Calculated properties

With RPA@PBEsol//r2SCAN+rVV10, we obtain for H<sub>2</sub>S on fully dehydroxylated α-quartz SiO<sub>2</sub>(0001), closed by siloxane bridges (adsorbed without dissociation, 0.70/nm²) (remark: not checked against measurements) an adsorption energy (negative if bound) of -0.13 eV. With rev-vdW-DF2//r2SCAN+rVV10, we obtain for (1,3-cyclohexadiene)(methylcyclopentadienyl)iridium adsorbed on hydroxylated α-Al2O3(0001), with 15.3 bridging OH per nm² (adsorbed without dissociation, 0.73/nm²) (remark: not checked against measurements) an adsorption energy (negative if bound) of -0.76 eV. Calculations on SiH3(NMe2) adsorbed on Si(111), with one H on each top Si atom (coverage 0.87 per nm², intact) with CCSD(T)-corrected RPA+rSE//r2SCAN+rVV10 (remark: not checked against measurements) yield an adsorption energy (negative if bound) of -0.29 eV.